Calculated properties

Ba2Sr6Ca [C2/m], (100) surface, 18.7 Å film by r²SCAN => average distance from each atom to its closest neighbor 4.190 Å, height difference between the highest and lowest nuclei in the film 17.50 Å, separation of the closest pair of atoms 4.096 Å
trigonal Ge₂As₂Te₅ [#164], Re incorporated on the Ge sublattice (ReGe), doped with 12.5% rhenium by rev-vdW-DF2 => lattice constant a 4.147 Å, c-axis lattice parameter 16.40 Å, doped-site bond distance d_avg, averaged over the 6 nearest neighbours 2.708 Å, relative change in volume per atom -1.775 %
Ti6PtGe2 [P-62m], neutral Ti vacancy (13-fold site), 27-atom cell, from the pure elements by GGA-PBEsol => E_f 3.2 eV
orthorhombic La₂Ni₃ZnSi₄ [#21], Mn incorporated on the Ni sublattice (MnNi) (5-fold site), substituted fraction x = 1/9 by MACE-MPA-0 (machine-learned potential) => energy of substitution 0.8 eV